Computed values

Calculations on a (110) slab of ZrNiGe half-Heusler (6.2 Å thick) with r2SCAN-L yield a work function Φ of 3.9 eV.
With DFT-r2SCAN, we obtain for TiV13Co2 [Cm] (two solute atoms near each other) (remark: doubtful: the cells may differ in a second way, such as a distortion that only some of them made, so their differences needn't come from the stated change) a pair interaction energy (negative = attractive) of -0.400 eV.
Calculations on lutetium on the hafnium site in HfSi2C3 [Imm2] (1-in-9 replacement) with DFT-r2SCAN yield a substitutional energy of 1.4 eV.
With DFT-r2SCAN, we obtain for Ba2Y2AgAuTe6 [Amm2] a median energy of optical transitions of 4.174 eV and an enthalpy of mixing ΔH_mix from the Cmcm end members BaYAgTe3 and BaYAuTe3 of -0.222 meV/atom.
Calculations on silicon on the gallium site (site 2 of 2) in InGaP2 [P1] (1-in-8 replacement) with DFT-HSE06 yield a calculated widest band gap in the vicinity of the Fermi level of 1.688 eV and a calculated electronic gap between occupied and empty levels of 0.000 eV. Experimentally, undoped In0.5Ga0.5P (alloy) has a band gap of 1.99 eV (13 K, direct).
With DFT-HSE06, we obtain for silicon on the phosphorus site in In2Al2PAs3 [P-4m2] (1-in-4 replacement) (remark: doubtful) a cell spin magnetic moment of 1 μB.
Calculations on a (100) slab of MgIrGe [P4/nmm] (12.2 Å thick) with r2SCAN+rVV10 (remark: doubtful: it includes the strain energy of another functional's geometry) yield a surface energy per unit area of 1.6 J/m².
With DFT-r2SCAN, we obtain for a (11-20) slab of FeCo3 [R-3m] (7.4 Å thick) a work function Φ of 4.3 eV.
Calculations on a (101) slab of Hf2IrCo2 [P4/mbm] (9.1 Å thick) with optB86b-vdW (remark: doubtful: it includes the strain energy of another functional's geometry) yield a surface energy per unit area of 2.4 J/m².
Calculations on a (110) slab of Sc8C2O [C2/m] (5.6 Å thick) with HSEsol (remark: doubtful: it includes the strain energy of another functional's geometry) yield a surface energy per unit area of 1.5 J/m².
Calculations on Nb2WSe2Te4 [P3m1] with vdW-DF-cx yield a density of states within about 0.4 eV of the Fermi energy of 0.633 states/eV per atom.
With LAK, we obtain for Cd3Zn3S5Se [P1] a calculated widest band gap in the vicinity of the Fermi level of 1.883 eV and a calculated electronic gap between occupied and empty levels of 1.883 eV.